Calculated properties

With DFT (r2SCAN), we obtain for Tb2CuAl (P4/mmm) (remark: 4f moments left out) a net moment of 0.00 μB/atom.
With the study of a defect (r²SCAN, against HSE06's band edges), we obtain for Na in an interstitial position in SnGeO4 (Cmmm) a defect's formation energy in mid-gap, under the growth that favours it of 2.05 eV and an interstitial's formation energy in mid-gap, from its element of 0.07 eV.
Calculations on YCu2Si2 (I4/mmm) with DFT (r2SCAN) yield a volume of 15.6 Å³/atom.
Calculations on the (211) surface of TiTc (Pm-3m) with DFT (r2SCAN) yield a surface energy of 2.84 J/m2.